First-principles data

Calculations on NiB (010) on MnO2 (100) with r2SCAN+rVV10 with HSE06 band edges (remark: this method failed a lab check: a barrier's change between two metals on one substrate) yield an electron barrier of 0.458 eV and a hole barrier of 1.32 eV.